At the MACE-MPA-0 (machine-learned potential) level, CsBeAs (P-6m2) shows a Hill shear modulus of 29.60 GPa, a VRH-averaged elastic modulus E of 71.54 GPa, a C11 of 101.3 GPa, a C12 of 26.31 GPa, a C13 of 12.61 GPa and a C33 of 71.01 GPa.

At the DFT-PBEsol level, CsBeP (P63/mmc) shows a Hill shear modulus of 33.57 GPa, a VRH-averaged elastic modulus E of 80.68 GPa, a C11 of 116.5 GPa, a C12 of 28.68 GPa and a C13 of 6.64 GPa.

According to PET-OMat-S (machine-learned potential), IrNi2ZnB (P4/mmm) has a Hill shear modulus of 79.23 GPa, a VRH-averaged elastic modulus E of 209.1 GPa, a C11 of 352.4 GPa, a C12 of 100.6 GPa, a C13 of 90.21 GPa and a C33 of 487.2 GPa.

According to r²SCAN+rVV10, MoSn₂S₆ (R-3) has a Hill shear modulus of 25.46 GPa, a VRH-averaged elastic modulus E of 62.84 GPa, a C11 of 144.0 GPa, a C12 of 37.92 GPa, a C13 of 14.73 GPa and a C33 of 31.22 GPa.

At the rVV10 level, SnC₂N₂Se₂ (P-1) shows a Hill shear modulus of 7.66 GPa, a VRH-averaged elastic modulus E of 20.07 GPa and a VRH Poisson's ratio of 0.310.

According to MACE-MPA-0 (machine-learned potential), Sn₄GeS₅ (R-3m) has a Hill shear modulus of 22.69 GPa, a VRH-averaged elastic modulus E of 60.52 GPa, a C11 of 87.99 GPa, a C12 of 39.22 GPa, a C13 of 52.65 GPa and a C33 of 81.80 GPa.

At the SevenNet-0 (machine-learned potential) level, ScTiSnN (P-6m2) shows a Hill shear modulus of 43.31 GPa, a VRH-averaged elastic modulus E of 117.9 GPa, a C11 of 215.8 GPa, a C12 of 128.2 GPa, a C13 of 104.6 GPa and a C33 of 183.0 GPa.

At the PET-OMAD-S+D3(BJ) (machine-learned potential) level, CdMg₄S₂Te₃ (Cm) shows a Hill shear modulus of 13.42 GPa, a VRH-averaged elastic modulus E of 36.66 GPa, a highest Γ-point phonon frequency of the simulation cell of 355.8 cm⁻¹, a VRH Poisson's ratio of 0.366, a longitudinal acoustic velocity (polycrystalline average) of 4.023 km/s and a transverse acoustic velocity vT in polycrystalline form of 1.848 km/s.

According to PET-OMat-S (machine-learned potential), ZnIn₄P₄S (R3m) has a Hill shear modulus of 29.71 GPa, a VRH-averaged elastic modulus E of 76.20 GPa, a C11 of 103.9 GPa, a C12 of 38.82 GPa, a C13 of 31.55 GPa and a C33 of 114.0 GPa.

At the PET-MAD-S 1.6+D3(BJ) (machine-learned potential) level, K₂RbSc₃S₆ (Cm) shows a Hill shear modulus of 33.71 GPa, a VRH-averaged elastic modulus E of 83.28 GPa, a VRH Poisson's ratio of 0.235, a longitudinal acoustic velocity (polycrystalline average) of 5.763 km/s, a transverse acoustic velocity vT in polycrystalline form of 3.390 km/s and a Debye temperature from elastic wave velocities of 392.4 K.

According to MACE-MPA-0 (machine-learned potential), Y₆Pd₂LiAg₃ (I4mm) has a Hill shear modulus of 27.06 GPa, a VRH-averaged elastic modulus E of 70.56 GPa, a highest Γ-point phonon frequency of the simulation cell of 279.7 cm⁻¹, an enthalpy of mixing ΔH_mix from the P4/mmm end members Y₃PdAg₂ and Y₃PdLi₂ of -7.392 meV atom⁻¹, a VRH Poisson's ratio of 0.304 and a longitudinal acoustic velocity (polycrystalline average) of 3.897 km/s.

At the LC-ωPBE level, MgVO₂ (C2/m) shows a Hill shear modulus of 124.0 GPa, a VRH-averaged elastic modulus E of 303.0 GPa, a maximum atom-resolved spin moment of 2.382 μ_B, a VRH Poisson's ratio of 0.221, a longitudinal acoustic velocity (polycrystalline average) of 8.655 km/s and a transverse acoustic velocity vT in polycrystalline form of 5.178 km/s.

At the SevenNet-l3i5 (machine-learned potential) level, NaK2OCl (P4/mbm) shows a Hill shear modulus of 14.40 GPa, a VRH-averaged elastic modulus E of 35.40 GPa, a C11 of 36.35 GPa, a C12 of 17.82 GPa, a C13 of 9.45 GPa and a C33 of 50.35 GPa.

At the SevenNet-0 (machine-learned potential) level, Na₂BiInS₄ (P2/m) shows a Hill shear modulus of 20.23 GPa, a VRH-averaged elastic modulus E of 52.53 GPa, a VRH Poisson's ratio of 0.298, a longitudinal acoustic velocity (polycrystalline average) of 3.965 km/s, a transverse acoustic velocity vT in polycrystalline form of 2.127 km/s and a Debye temperature from elastic wave velocities of 248.2 K.

At the PET-OMat-S (machine-learned potential) level, Nb₆MoPt (Pm-3) shows a Hill shear modulus of 60.09 GPa, a VRH-averaged elastic modulus E of 163.0 GPa, a C11 of 317.7 GPa, a C12 of 125.2 GPa, a C44 of 43.42 GPa and a VRH Poisson's ratio of 0.356.

According to PET-OMat-S (machine-learned potential), Sr₂Zn₃Ge (Pmm2) has a Hill shear modulus of 20.01 GPa, a VRH-averaged elastic modulus E of 50.79 GPa, a VRH Poisson's ratio of 0.269, a longitudinal acoustic velocity (polycrystalline average) of 3.647 km/s, a transverse acoustic velocity vT in polycrystalline form of 2.049 km/s and a Debye temperature from elastic wave velocities of 229.8 K.